First-principles data

When gaseous WF5(NH2) is calculated with PBE0-D3(BJ), the closest W-F separation between the central atom and its ligands is 1.834 Å, the longest center-to-ligand W-F distance is 1.866 Å, the r(W-N) between the central atom and the ligand is 1.930 Å, the central W atomic charge from intrinsic atomic orbitals is 2.36 e and the QTAIM atomic charge q(W) at the central atom is 3.43 e.
We ran ωB97X-D3(BJ) on gaseous WF4(NH2) (name: amidotetrafluorotungsten) and found that its min. W-F distance (centre to ligand) is 1.842 Å, its max. central atom-ligand distance d(W-F) is 1.900 Å, its W–N interatomic distance is 1.884 Å, its smallest F–W–F valence angle is 90 deg, its largest angle subtended at W by two F atoms is 179 deg and its smallest angle subtended at tungsten by its fluorine and nitrogen neighbours is 90 deg.
We ran PBE0-D3(BJ) on gaseous WF5(SH) and found that its closest W-F separation between the central atom and its ligands is 1.828 Å, its longest center-to-ligand W-F distance is 1.859 Å, its r(W-S) between the central atom and the ligand is 2.353 Å, its central W atomic charge from intrinsic atomic orbitals is 2.25 e and its QTAIM atomic charge q(W) at the central atom is 3.32 e.
When gaseous WF6(NHMe2) is calculated with PBE0-D3(BJ), the closest W-F separation between the central atom and its ligands is 1.859 Å, the longest center-to-ligand W-F distance is 1.873 Å, the r(W-N) between the central atom and the ligand is 2.328 Å, the central W atomic charge from intrinsic atomic orbitals is 2.42 e and the QTAIM atomic charge q(W) at the central atom is 3.47 e.
When gaseous WF5(NCO)⁺ (doublet, cation of: pentafluoro(isocyanato)tungsten) is calculated with ωB97X-D3(BJ), the min. W-F distance (centre to ligand) is 1.781 Å, the max. central atom-ligand distance d(W-F) is 1.812 Å, the W–N interatomic distance is 2.207 Å, the smallest F–W–F valence angle is 89 deg, the largest angle subtended at W by two F atoms is 171 deg and the smallest angle subtended at tungsten by its fluorine and nitrogen neighbours is 79 deg.
When gaseous WF5(NEt2)⁺ (doublet, cation of: (diethylamido)pentafluorotungsten) is calculated with ωB97X-D3(BJ) (remark: the ion is at best metastable), the min. W-F distance (centre to ligand) is 1.807 Å, the max. central atom-ligand distance d(W-F) is 1.820 Å, the W–N interatomic distance is 2.148 Å, the smallest F–W–F valence angle is 89 deg, the largest angle subtended at W by two F atoms is 170 deg and the smallest angle subtended at tungsten by its fluorine and nitrogen neighbours is 84 deg.
When gaseous WF6(PMe3)⁺ (doublet, in loosely held pieces, cation of: hexafluoro(trimethylphosphine)tungsten) is calculated with ωB97X-D3(BJ), the shortest d(W–F) is 1.806 Å and the W–P interatomic distance is 4.546 Å.
We ran ωB97X-D3(BJ) on gaseous WF5(OtBu)⁻ (doublet, anion of: (tert-butoxo)pentafluorotungsten) and found that its min. W-F distance (centre to ligand) is 1.882 Å, its max. central atom-ligand distance d(W-F) is 1.952 Å, its W–O interatomic distance is 1.855 Å, its smallest F–W–F valence angle is 87 deg, its largest angle subtended at W by two F atoms is 178 deg and its smallest angle subtended at tungsten by its fluorine and oxygen neighbours is 88 deg.
We ran ωB97X-D3(BJ) on gaseous W(vinyl)F5⁺ (doublet, rearranged, cation of: pentafluoro(vinyl)tungsten) and found that its shortest d(W–F) is 1.800 Å.